Computed values

SnP₃–6H-SiC (000-1) interface by r²SCAN with HSE06 band edges (remark: this method failed its lab check) -> Schottky barrier Φ_n 0.71 eV, Schottky barrier Φ_p 2.20 eV
MgSiAs₂ (110) on an AgGaSe₂ (110) substrate, lattice match 2 by hybrid DFT (HSE06) (remark: this method missed its lab check) -> VBO (film − the substrate) 0.25 eV, CBO (film − the substrate) 0.60 eV
Ca (111) in contact with MoSi₂ (001) (molybdenum disilicide type) by r²SCAN+rVV10 (remark: this method failed its lab check) -> work of separation W_sep 2.72 J/m^2, W_adh (upper limit 2 × metal surface energy) 1.12 J/m^2, equilibrium wetting angle θ_eq 0 deg
ScAs (100)/Sb₂S₃ (100) contact by r²SCAN+rVV10 with HSE06 band edges (remark: this method failed a lab check: a barrier's change between two metals on one substrate) -> Schottky barrier Φ_n 0.42 eV, Schottky barrier Φ_p 1.37 eV